DFT results

Calculations on a 2D slab of SnPb₃Se₄ with GGA-PBE (remark: doubtful: it includes the strain energy of another functional's geometry) yield a mixing energy relative to isostructural SnSe and PbSe sheets of 1.592 meV/atom.